{"compound": "D024 TiPt₃", "system": "substitutional tin impurity at the titanium site (site 2 of 2), substitution level 1/8", "method": "HSE06", "remark": "doubtful: the average over energy may be far from the value at the Fermi level itself, and can even change the other way", "density of states within about 0.4 eV of the Fermi level [states/eV per atom]": 0.239}
{"compound": "Sc₇Co₂S₂", "space_group": "#44", "system": "(010)-oriented surface, 13.5 Å thin film", "method": "HSE06", "remark": "doubtful: it includes the strain energy of another functional's geometry", "surface energy [J/m²]": 1.9}